Calculated properties

Within r2SCAN, tetragonal Ir₄Ru₅ (I4/mmm, tetragonal) is found to have a formation energy of 0.05 eV/atom.